HSE06 predicts that the point defect Sb_N in Al1 N1 (in its lowest form at each charge) (remark: not checked against measurements) has a ΔEf (q = 0) at a hydrostatic volume change ΔV/V0 = -1.5% of 481 meV, a ΔEf (q = 0) at a hydrostatic volume change ΔV/V0 = +1.5% of -471 meV, an E_form(ε_biax = -2%) − E_form(ε_biax = 0), (001) plane, q = 0 of 969 meV, an E_form(ε_biax = +2%) − E_form(ε_biax = 0), (001) plane, q = 0 of -967 meV, a formation energy at -1% strain under [100] uniaxial stress relative to the unstrained crystal, charge state 0, energetically most favourable orientation of 169 meV and a formation energy at +1% strain under [100] uniaxial stress relative to the unstrained crystal, charge state 0, energetically most favourable orientation of -175 meV.
HSE06 gives Al on Si's site next to interstitial H in 4H-SiC in P63mc (in its lowest form at each charge) (remark: not checked against measurements) a ΔEf (q = 0) at a hydrostatic volume change ΔV/V0 = -1.5% of 137 meV, a ΔEf (q = 0) at a hydrostatic volume change ΔV/V0 = +1.5% of -141 meV, an E_form(ε_biax = -2%) − E_form(ε_biax = 0), (001) plane, q = 0 of 320 meV, an E_form(ε_biax = +2%) − E_form(ε_biax = 0), (001) plane, q = 0 of -315 meV, a formation energy at -1% strain under [100] uniaxial stress relative to the unstrained crystal, charge state 0, energetically most favourable orientation of 58 meV and a formation energy at +1% strain under [100] uniaxial stress relative to the unstrained crystal, charge state 0, energetically most favourable orientation of -72 meV.
HSE06 predicts that the point defect V_Si in zircon (ZrSiO4) (in its lowest form at each charge) (remark: not checked against measurements) has a variation in defect formation energy with Fermi level at the top of the valence band, charge state -4, isotropic volume change of -1.5% of 305 meV, a variation in defect formation energy with Fermi level at the top of the valence band, charge state -4, isotropic volume change of +1.5% of -335 meV, a change in defect formation energy at -2% biaxial strain in the (001) plane for charge state -4, with the Fermi level at the VBM of 319 meV, a change in defect formation energy at +2% biaxial strain in the (001) plane for charge state -4, with the Fermi level at the VBM of -462 meV, a formation enthalpy change of the defect in charge state -4 with uniaxial loading along [100] to -1% strain, preferred orientation, Fermi energy at the valence-band edge of 81 meV and a formation enthalpy change of the defect in charge state -4 with uniaxial loading along [100] to +1% strain, preferred orientation, Fermi energy at the valence-band edge of -102 meV.
HSE06 predicts that N_O–F_O in Mg1 O1 (in its lowest form at each charge) (remark: the pair may not be bound; the supercell may bias an open shell's anisotropy; not checked against measurements) has a variation in defect formation energy with Fermi level at the top of the valence band, charge state +2, isotropic volume change of -1.5% of 121 meV, a variation in defect formation energy with Fermi level at the top of the valence band, charge state +2, isotropic volume change of +1.5% of -120 meV, a change in defect formation energy at -2% biaxial strain in the (001) plane, most favorable orientation, charge state +2, Fermi level at the VBM of 290 meV, a change in defect formation energy at +2% biaxial strain in the (001) plane, most favorable orientation, charge state +2, Fermi level at the VBM of -186 meV, a formation enthalpy change of the defect in charge state +2 with uniaxial loading along [110] to -1% strain, preferred orientation, Fermi energy at the valence-band edge of 81 meV and a formation enthalpy change of the defect in charge state +2 with uniaxial loading along [110] to +1% strain, preferred orientation, Fermi energy at the valence-band edge of 20 meV.
HSE06 predicts that a vacancy of Zn next to interstitial H in wurtzite ZnO in P63mc (in its lowest form at each charge) (remark: not checked against measurements) has a variation in defect formation energy with Fermi level at the top of the valence band, charge state +1, isotropic volume change of -1.5% of 73 meV, a variation in defect formation energy with Fermi level at the top of the valence band, charge state +1, isotropic volume change of +1.5% of -94 meV, a change in defect formation energy at -2% biaxial strain in the (001) plane for charge state +1, with the Fermi level at the VBM of 151 meV, a change in defect formation energy at +2% biaxial strain in the (001) plane for charge state +1, with the Fermi level at the VBM of -225 meV, a formation enthalpy change of the defect in charge state +1 with uniaxial loading along [100] to -1% strain, preferred orientation, Fermi energy at the valence-band edge of 40 meV and a formation enthalpy change of the defect in charge state +1 with uniaxial loading along [100] to +1% strain, preferred orientation, Fermi energy at the valence-band edge of -14 meV.
HSE06 predicts that the point defect Ga_Si in zinc-blende SiGe in F-43m (an ordered alloy, in its lowest form at each charge) (remark: not checked against measurements) has a variation in defect formation energy with Fermi level at the top of the valence band, charge state -1, isotropic volume change of -1.5% of 29 meV, a variation in defect formation energy with Fermi level at the top of the valence band, charge state -1, isotropic volume change of +1.5% of -29 meV, a change in defect formation energy at -2% biaxial strain in the (001) plane for charge state -1, with the Fermi level at the VBM of -52 meV, a change in defect formation energy at +2% biaxial strain in the (001) plane for charge state -1, with the Fermi level at the VBM of -226 meV, a formation energy change ΔE_form at the VBM for defect charge -1 (uniaxial stress ∥ [110], -1% strain) of -60 meV and a formation energy change ΔE_form at the VBM for defect charge -1 (uniaxial stress ∥ [110], +1% strain) of -54 meV.
HSE06 predicts that the point defect Fe_Hf in m-HfO2 (in its lowest form at each charge) (remark: the supercell may bias an open shell's anisotropy; not checked against measurements) has a variation in defect formation energy with Fermi level at the top of the valence band, charge state -2, isotropic volume change of -1.5% of 75 meV, a variation in defect formation energy with Fermi level at the top of the valence band, charge state -2, isotropic volume change of +1.5% of -49 meV, a change in defect formation energy at -2% biaxial strain in the (001) plane for charge state -2, with the Fermi level at the VBM of 208 meV, a change in defect formation energy at +2% biaxial strain in the (001) plane for charge state -2, with the Fermi level at the VBM of -176 meV, a formation energy change ΔE_form at the VBM for defect charge -2 (uniaxial stress ∥ [100], -1% strain) of 93 meV and a formation energy change ΔE_form at the VBM for defect charge -2 (uniaxial stress ∥ [100], +1% strain) of -94 meV.
PBEsol predicts that Ru on Pt's site in Pt in Fm-3m (remark: this method missed its lab check) has a formation energy change ΔE_form for a -1.5% hydrostatic change in cell volume of -48 meV, a formation energy change ΔE_form for a +1.5% hydrostatic change in cell volume of 46 meV, a change in defect formation energy at -2% biaxial strain in the (111) plane of -17 meV, a change in defect formation energy at +2% biaxial strain in the (111) plane of 77 meV, a ΔEf at -1% strain under uniaxial stress along [100] of -4 meV and a ΔEf at +1% strain under uniaxial stress along [100] of 7 meV.
PBEsol predicts that the point defect Li_Ta in theta-TaN in P-6m2 (remark: not checked against measurements) has a formation energy change ΔE_form for a -1.5% hydrostatic change in cell volume of -91 meV, a formation energy change ΔE_form for a +1.5% hydrostatic change in cell volume of 73 meV, a change in defect formation energy at -2% biaxial strain in the (001) plane of 0 meV, a change in defect formation energy at +2% biaxial strain in the (001) plane of -110 meV, a ΔEf at -1% strain under uniaxial stress along [100] of 10 meV and a ΔEf at +1% strain under uniaxial stress along [100] of -11 meV.
HSE06 gives Cl on Si's site in diamond cubic Si in Fd-3m (in its lowest form at each charge) a variation in defect formation energy with Fermi level at the top of the valence band, charge state +2, isotropic volume change of -1.5% of 101 meV, a variation in defect formation energy with Fermi level at the top of the valence band, charge state +2, isotropic volume change of +1.5% of -104 meV, a formation enthalpy change of the defect in charge state +2 with uniaxial loading along [110] to -1% strain, preferred orientation, Fermi energy at the valence-band edge of 152 meV and a formation enthalpy change of the defect in charge state +2 with uniaxial loading along [110] to +1% strain, preferred orientation, Fermi energy at the valence-band edge of 25 meV.
HSE06 predicts that the point defect Al_Ge in rutile GeO2 (in its lowest form at each charge) (remark: not checked against measurements) has a variation in defect formation energy with Fermi level at the top of the valence band, charge state -1, isotropic volume change of -1.5% of -1 meV, a variation in defect formation energy with Fermi level at the top of the valence band, charge state -1, isotropic volume change of +1.5% of 0 meV, a change in defect formation energy at -2% biaxial strain in the (001) plane for charge state -1, with the Fermi level at the VBM of 18 meV, a change in defect formation energy at +2% biaxial strain in the (001) plane for charge state -1, with the Fermi level at the VBM of -4 meV, a formation energy change ΔE_form at the VBM for defect charge -1 (uniaxial stress ∥ [100], -1% strain) of 8 meV and a formation energy change ΔE_form at the VBM for defect charge -1 (uniaxial stress ∥ [100], +1% strain) of 5 meV.
HSE06 gives N_O–F_O in monoclinic Ga2O3 (in its lowest form at each charge) (remark: the supercell may bias an open shell's anisotropy; not checked against measurements) a variation in defect formation energy with Fermi level at the top of the valence band, charge state +1, isotropic volume change of -1.5% of 63 meV, a variation in defect formation energy with Fermi level at the top of the valence band, charge state +1, isotropic volume change of +1.5% of -65 meV, a change in defect formation energy at -2% biaxial strain in the (001) plane for charge state +1, with the Fermi level at the VBM of 158 meV, a change in defect formation energy at +2% biaxial strain in the (001) plane for charge state +1, with the Fermi level at the VBM of -84 meV, a formation energy change ΔE_form at the VBM for defect charge +1 (uniaxial stress ∥ [100], -1% strain) of 1 meV and a formation energy change ΔE_form at the VBM for defect charge +1 (uniaxial stress ∥ [100], +1% strain) of 0 meV.